Simulation summary

Formula  Symmetry  Functional  Result
BaCuFeF$_7$  #5  r2SCAN+U shifted to the HSE06 gap  E$_{onset}$ (direct absorption, α = 1/μm) 4.32 eV; calculated onset–gap separation (E$_{onset}$ − E$_{gap}$) 0.07 eV; E$_{onset}$ (direct absorption, α = 10/μm) 5.69 eV; direct-transition absorption coefficient α(589 nm) 0.00 per μm; ideal solar conversion efficiency of a 0.5 micron thick PV cell without phonon-assisted absorption 0.0 %
AgZn$_5$Al$_4$  #12  r2SCAN  mean net atomic charge of Ag from Bader analysis -0.89 e; mean net atomic charge of Zn from Bader analysis -0.32 e; mean net atomic charge of Al from Bader analysis 0.63 e
TbPdTl  #189  r2SCAN  Fermi-level DOS projected onto Tb 5d orbitals (per eV per Tb atom) 1.03; Fermi-level DOS projected onto Pd 4d orbitals (per eV per Pd atom) 0.20; Fermi-level DOS projected onto Tl 6s orbitals (per eV per Tl atom) 0.029; Fermi-level DOS projected onto Tl 6p orbitals (per eV per Tl atom) 0.84
C9H5O5Re  P-1  r2SCAN+rVV10  electron density-of-states effective mass 6.1 m_e; N$_C$ (300 K) 3.7e+20 cm⁻³; energy of the next conduction band above the lowest one 0.13 eV; m$_h$ 28 m_e; hole DOS mass m$_{dh}$ 14 m_e; valence band effective density of states N$_v$ at room temperature 1.2e+21 cm⁻³
Sn$_2$GeAsP$_2$  #42  r2SCAN  elastic modulus c$_{44}$ 23.5 GPa; elastic modulus c$_{55}$ 20.4 GPa; elastic modulus c$_{66}$ 63.4 GPa
Ce$_2$WN$_4$  #139  r2SCAN  density of states at the Fermi level 0.54 per eV per atom
CsRa2Ni2F9  R3m  r2SCAN+U  magnitude of m$_s$(Ni) with SOC 1.73 μB
NbZn$_2$  #194  r2SCAN  bare intraband plasma frequency ħω_p 2.44 eV; lowest unscreened intraband plasma energy over electric-field directions 2.31 eV; lowest plasmon excitation energy 16.74 eV; plasmonic quality factor −ε$_1$/ε$_2$ at 633 nm 0.17; solar absorptance at zero transmittance 41 %; visible transmittance T$_{vis}$ at a film thickness of 10 nm 24 %
Rb2SnTe2Se  P-1  r2SCAN+rVV10  DOS-weighted average of E − E$_{VBM}$ over occupied Te 5s states -9.68 eV; n(Te 5p) per atom summed over filled states 4.8; DOS-weighted average of E − E$_{VBM}$ over occupied Te 5p states -0.86 eV; n(Se 4p) per atom summed over filled states 4.7; DOS-weighted average of E − E$_{VBM}$ over occupied Se 4p states -2.03 eV
Mg$_2$ZnSnF$_8$  #65  r2SCAN  elastic modulus c$_{44}$ 11.1 GPa; elastic modulus c$_{55}$ 45.4 GPa; elastic modulus c$_{66}$ 10.8 GPa
Bi4(P2S6)3  P21/c  r2SCAN+rVV10  average Bader volume of Bi 21.7 Å^3; average Bader volume of P 10.9 Å^3; average Bader volume of S 28.4 Å^3
Ba$_2$La$_2$CoTe$_2$O$_{12}$  #148  r2SCAN+U shifted to the HSE06 gap  refractive index perpendicular to the c axis at 589 nm 2.06; refractive index along the c axis at 589 nm 2.01
SrRh$_2$Ga  #166  r2SCAN  density of states at the Fermi level 0.50 per eV per atom
KIn$_3$Cl$_4$  #13  r2SCAN+rVV10  volume 29.3 Å3/atom
TiTa$_6$Nb$_5$  #71  r2SCAN  average Bader volume of Ti 11.4 Å^3; average Bader volume of Ta 19.2 Å^3; average Bader volume of Nb 17.7 Å^3
MgTi$_2$O$_5$  #36  r2SCAN  average Bader volume of Mg 4.6 Å^3; average Bader volume of Ti 7.1 Å^3; average Bader volume of O 14.4 Å^3
CsRb$_2$OsO$_4$  #119  r2SCAN  E(VB) − E(VB−1) in the spin channel of the valence-band maximum 1.58 eV
BaMg2Hf2O7  I4/mmm  r2SCAN  energy above the ground-state hull 54 meV per atom; crystal binding energy relative to isolated atoms 6.58 eV atom⁻¹; ρ 7.16 g/cm³; E$_{form}$ (SOC) -3.409 eV atom⁻¹
KCdScCl6  P-31c  r2SCAN+rVV10 shifted to the HSE06 gap  refractive index perpendicular to the c axis at 589 nm 1.76; refractive index along the c axis at 589 nm 1.73
Cs$_3$Sc$_2$As$_3$  #11  r2SCAN+rVV10  DOS-weighted average of E − E$_{VBM}$ over occupied As 4p states -1.32 eV
MgZrCu  #189  r2SCAN  closest Mg–Cu contact distance 2.56 Å; closest Zr–Cu contact distance 2.83 Å
Sc2RhGa2  P4/mbm  r2SCAN  average Bader volume of Sc 11.4 Å^3; average Bader volume of Rh 24.7 Å^3; average Bader volume of Ga 20.2 Å^3
Sr$_2$Pd$_3$AgSb$_4$  #115  r2SCAN  mean net atomic charge of Sr from Bader analysis 1.45 e; mean net atomic charge of Pd from Bader analysis -0.68 e; mean net atomic charge of Ag from Bader analysis -0.22 e; mean net atomic charge of Sb from Bader analysis -0.16 e
Cs2Li3GaO4  Ibam  r2SCAN  mean net atomic charge of Cs from Bader analysis 0.81 e; mean net atomic charge of Li from Bader analysis 0.88 e; mean net atomic charge of Ga from Bader analysis 1.76 e; mean net atomic charge of O from Bader analysis -1.50 e
Y3Mg2RhIr2Sn  Amm2  r2SCAN  volume 20.8 Å3/atom
Eu(SH)I  #186  r2SCAN+rVV10  μ_0M_s 0.73 T
Y$_2$CuAuGe$_2$  #156  r2SCAN  shear modulus G 51.4 GPa; Young modulus 131 GPa; Poisson's ratio ν 0.27; ρ 8.10 g/cm³; hydrostatic bulk modulus 90.1 GPa; universal anisotropy index A^U 0.79
Ca$_2$PbCuF$_8$  #2  r2SCAN shifted to the HSE06 gap  n(0) 1.57; high-frequency relative permittivity 2.46; n at 589 nm 1.58; long-wavelength Δn 0.043; birefringence value (Δn) at λ = 589 nm 0.046; V-number 56
ScNi3C  Pm-3m  r2SCAN  formation energy -0.24 eV atom⁻¹
Y3AlTiS7  P63  r2SCAN  effective mass of electrons along the crystallographic c axis 0.34 m_e
MgRu$_5$Si$_4$  #123  r2SCAN  mean net atomic charge of Mg from Bader analysis 1.58 e; mean net atomic charge of Ru from Bader analysis -1.00 e; mean net atomic charge of Si from Bader analysis 0.85 e
ScPt  #63  r2SCAN  450 nm reflectance 52 %; 550 nm reflectance 50 %; 633 nm reflectance 53 %; 650 nm reflectance 53 %